First-principles data

When Ru on Zn's site in MgZn7Se8 (F-43m) (an ordered alloy, on the 4b site with 4 Se neighbours at a mean 2.47 Å) is calculated with r2SCAN (remark: this charge state isn't settled), the d$_{NN}$(Ru–Se) at q = 0 is 2.54 angstrom and the magnitude of the Ru displacement from its lattice site for defect charge 0 is 0.02 angstrom.